First-principles data

| Crystal | Symmetry | Method | Result | expt. |
|---|---|---|---|---|
| KW3Se3 | #176 | r2SCAN+rVV10 | D_calc 8.61 g cm⁻³; E_compound − E_competing phases 2 meV/atom; cohesive energy per atom 5.49 eV atom⁻¹ | - |
| ordered Se4I0.5Br0.5 | #1 | r2SCAN+rVV10 | D_calc 4.75 g cm⁻³; E_compound − E_competing phases 17 meV/atom; cohesive energy per atom 2.44 eV atom⁻¹ | - |
| Ba3(AsO4)As | #160 | r2SCAN+rVV10 | D_calc 5.33 g cm⁻³; E_compound − E_competing phases 224 meV/atom; cohesive energy per atom 4.80 eV atom⁻¹ | - |
| Lu4O4SeS | #10 | PBE | D_calc 9.01 g cm⁻³; E_compound − E_competing phases 5 meV/atom; cohesive energy per atom 6.54 eV atom⁻¹ | - |
| Ba2MgMoO6 | #164 | r2SCAN | D_calc 5.99 g cm⁻³; E_compound − E_competing phases 24 meV/atom; cohesive energy per atom 5.71 eV atom⁻¹ | - |
| ordered Hf0.75Zr0.25N | #221 | PBE | D_calc 11.96 g cm⁻³; E_compound − E_competing phases 5 meV/atom; cohesive energy per atom 7.50 eV atom⁻¹; D(EF) 0.33 per eV per atom | - |
| Cs2MgF4 | #139 | r2SCAN | D_calc 4.72 g cm⁻³; E_compound − E_competing phases 3 meV/atom; cohesive energy per atom 4.28 eV atom⁻¹ | - |
| BaCuSi2O6 | Cmcm | r2SCAN | D_calc 3.94 g cm⁻³; E_compound − E_competing phases 24 meV/atom; cohesive energy per atom 5.90 eV atom⁻¹ | - |
| LiCrVF6 | #102 | PBE | D_calc 3.59 g cm⁻³; E_compound − E_competing phases 30 meV/atom; cohesive energy per atom 4.71 eV atom⁻¹ | - |
| Li2BeS2 | #72 | r2SCAN+rVV10 | D_calc 1.98 g cm⁻³; E_compound − E_competing phases 73 meV/atom; cohesive energy per atom 3.99 eV atom⁻¹ | - |
| TlMo3Se3 | #176 | r2SCAN | D_calc 7.45 g cm⁻³; cohesive energy per atom 4.38 eV atom⁻¹ | - |
| Mn3O(CN2)2 | R-3m | r2SCAN | D_calc 3.91 g cm⁻³; E_compound − E_competing phases 22 meV/atom; cohesive energy per atom 5.31 eV atom⁻¹ | - |
| Cu3CoO6 | #148 | r2SCAN+U | D_calc 5.95 g cm⁻³; E_compound − E_competing phases 123 meV/atom | - |
| TiCoP | #62 | PBE | D_calc 6.24 g cm⁻³; E_compound − E_competing phases -170 meV/atom; cohesive energy per atom 5.75 eV atom⁻¹; D(EF) 0.20 per eV per atom | - |
| Yb7Pb3H2 | #139 | r2SCAN | D_calc 10.12 g cm⁻³; E_compound − E_competing phases 55 meV/atom; cohesive energy per atom 2.89 eV atom⁻¹; D(EF) 1.00 per eV per atom | - |
| CsMo3Te6 | P21/m | r2SCAN+rVV10 | D_calc 6.03 g cm⁻³; E_compound − E_competing phases 38 meV/atom; cohesive energy per atom 3.82 eV atom⁻¹; D(EF) 0.32 per eV per atom | - |
| gadolinium bismuthide | #225 | r2SCAN | D_calc 9.36 g cm⁻³; E_compound − E_competing phases -225 meV/atom; cohesive energy per atom 4.24 eV atom⁻¹; D(EF) 0.11 per eV per atom | - |
| zirconium pyroarsenate | #148 | PBE | D_calc 3.24 g cm⁻³; E_compound − E_competing phases 11 meV/atom; cohesive energy per atom 5.25 eV atom⁻¹ | - |
| Ag2UTcO6 | #148 | r2SCAN | D_calc 8.41 g cm⁻³; E_compound − E_competing phases 70 meV/atom; cohesive energy per atom 5.30 eV atom⁻¹ | - |
| lead sulfite | #62 | r2SCAN | D_calc 6.43 g cm⁻³; E_compound − E_competing phases 98 meV/atom; cohesive energy per atom 4.26 eV atom⁻¹ | density = 6.468 g/cm³ |
| NiTaO4 | P2 | r2SCAN | D_calc 8.16 g cm⁻³; cohesive energy per atom 6.17 eV atom⁻¹ | - |
| Th3UO8 | #166 | r2SCAN+U | D_calc 10.19 g cm⁻³; E_compound − E_competing phases 7 meV/atom | - |
| V3FeB2 | Pmm2 | r2SCAN | D_calc 6.22 g cm⁻³; cohesive energy per atom 5.77 eV atom⁻¹; D(EF) 0.466 per eV per atom | - |
| LiMnCrF6 | #113 | r2SCAN+U | D_calc 3.68 g cm⁻³; E_compound − E_competing phases 41 meV/atom | LiMnCrF6 (trigonal, P321): density = 3.64 g/cm³ (pycnometry) |